DFT results

When the (010) surface of Mo3Al (space group Immm) (8.8 Å film) is calculated with r²SCAN+rVV10, the theoretical band gap is 0.00 eV. Experiment gives bulk Mo3Al (A15, Pm-3n) a band gap of 0 eV (a metal, no gap).